Simulation summary

Formula; Symmetry; System; expt.; Functional; Remark; Result
Al2PbGeI2; -; In replacing Ge in a sheet, site fraction 1/4; -; LDA; doubtful: it includes the strain energy of another functional's geometry; substitution energy 0.2 eV
Ca3PI3; Pm-3m; neutral I vacancy, 28-atom cell; -; GGA-PBE; -; "net spin moment of the cell 1 μB; largest spin moment on one atom 0.020 μB"
CuPt-ordered In0.5Ga0.5As; -; -; In0.5Ga0.5As (alloy): band gap 0.8 eV (polycrystal, 100 K, direct, n = 5e16 to 2.5e18 cm-3, photoconductivity); HSE06; -; calculated band gap 0.4 eV
AgCu2Sn; Pmn21; -; -; revPBE; -; calculated band gap 0.0 eV
ordered Hg0.5Cd0.5S; #8; neutral vacancy on the S sublattice (site 1 of 6), 36-atom supercell; -; GGA-PBEsol; -; "calculated widest gap near the Fermi level 0.910 eV; calculated gap between filled and empty levels 0.910 eV"
trigonal tellurium; -; neutral vacancy, vs. pure elements, 27 atoms/cell; Te (P3121): vacancy formation energy 0.8 eV (single crystal, approximate, from quenched-in acceptor concentration attributed to vacancies, quenching); LDA; doubtful; defect formation energy 0.7 eV
alpha-quartz germania; -; N replacing O, N doping level: 5.56%; -; GGA-PBEsol; -; "lattice constant a 5.006 Å; lattice constant c 5.710 Å; mean distance from the doped site to its 2 nearest neighbours 1.853 Å; change in volume per atom 0.082 %"
InGa4AlN6; #8; neutral vacancy on the Ga sublattice (site 4 of 4), vs. pure elements, 36 atoms/cell; -; PET-OMat-S (machine-learned potential); -; defect formation energy 7.0 eV
ordered InSe0.5S0.5; #156; sheet, 1L nanosheet; -; HSE06@PBE; doubtful; electron affinity 4.1 eV
HfSiC2; #156; Ga replacing Si (site 3 of 3), site fraction 1/9; -; GGA-PBE; doubtful: it includes the strain energy of another functional's geometry; substitution energy 1.8 eV
ordered Cd0.5Zn0.5Te(11-20) surface; #156; film 4.5 angstroms in thickness; -; GGA-PBE; -; calculated smallest direct gap 2.387 eV
ordered Al0.375In0.125Ga0.5Sb; #1; -; -; GGA-PBEsol; -; energy of mixing from InGaSb2 and AlGaSb2 in the Cm structure 1.968 meV/atom